When Bi6SeS5Te3 [Cm] is calculated with HSE06+D3, the average nearest-neighbor distance around Se (CN = 3) is 2.861 angstrom and the average nearest-neighbor distance around S (CN = 3) is 2.875 angstrom.